DFT results

bond scission in Ir(CH₂CHCH₂)(CO)₃* to give Ir(CO)₃* and CH₂CHCH₂* on Ir(111) with a pre-existing CO adlayer of density 5.6 nm⁻², simulation cell of 1.61 nm² in the surface plane by RPBE//rev-vdW-DF2 (remark: a bond is so stretched that an adsorbate may be little more than its pieces; a ligand is bound by another atom than usual; an adsorbed state may be short-lived; the barrier may be far too high, as the path may not begin at the reactant's lowest pose) => activation barrier from the adsorbed reactant 1.46 eV
the reaction HF* → F* + H* on Si-terminated NbSi2(10-12) precovered with 16.3 F per nm², 1.53 nm² cell by RPBE//rev-vdW-DF2 (remark: the surface itself rearranges; the layer has a lower arrangement that the search missed; the barrier may be too high, as the path starts above the reactants' lowest state; the layer rearranges into a higher form than its reference, and a lower one may exist; may include a further rebuilding of the surface) => activation barrier from the adsorbed reactant 1.67 eV
the reaction Ru(C6H6)(tmm)* → Ru(cyclo[CCHCHCHCHCH])(tmm)* + H* on Ru(0001) precovered with 3.1 tmm per nm², 1.59 nm² cell, tmm: trimethylenemethane by RPBE//rev-vdW-DF2 (remark: the barrier may be too high, as the path starts above the reactants' lowest state; the reactant is unbound in this method, so this means little) => activation barrier from the adsorbed reactant 3.53 eV
elementary step Si₂H₆* ⟶ SiH₃SiH₂* + H* on a Rh(211) surface precovered with hexafluoroacetylacetonate at 1.7 nm⁻², 1.78 nm² cell, hfac: hexafluoroacetylacetonate by optB88-vdW//rev-vdW-DF2 (remark: the same calculation in rev-vdW-DF2 missed its lab check on clean surfaces' barriers; an adsorbed state may be short-lived; only a state on top of the layer, and a chemisorbed one may have been missed; it may split as it lands; the layer has a lower arrangement that the search missed; the search may have missed a lower arrangement of the layer; the saddle is mainly another motion than the bond's breaking) => activation barrier from the adsorbed reactant 0.21 eV
CH₂CH(ads) → C₂H₂(ads) + H(ads) on Al-terminated NiAl(100) by r²SCAN+rVV10//rev-vdW-DF2 (remark: the same calculation in rev-vdW-DF2 missed its lab check) => activation barrier from the adsorbed reactant 0.60 eV
the reaction Cu(cyclo[CH2CH2CHCHCH2CHCHCH])* → Cu* + cyclo[CH2CH2CHCHCH2CHCHCH]* on Al/Cu-terminated η2-CuAl(001) (axes b < c < a) by RPBE//rev-vdW-DF2 (remark: the saddle has no imaginary mode on a rigid slab) => activation barrier from the adsorbed reactant 0.44 eV
SiH₂Cl₂* → SiH₂Cl* + Cl* on Br-precovered, Si-terminated Mo₃Si(110) (7.4 Br/nm²), simulation cell of 1.35 nm² in the surface plane by RPBE//rev-vdW-DF2 (remark: the reactant is unbound in this method, so this means little) => activation barrier from the adsorbed reactant 3.29 eV
bond scission in CH₃OH* to give CH₃* and OH* on Mo(110) with a pre-existing PF₃ adlayer of density 3.6 nm⁻², simulation cell of 1.12 nm² in the surface plane by rev-vdW-DF2 (remark: this method missed its lab check on clean surfaces' barriers) => activation barrier from the adsorbed reactant 1.12 eV, reverse activation barrier from the separately adsorbed products 2.98 eV, energy of the transition state less that on the clean surface, both relative to the gas -0.26 eV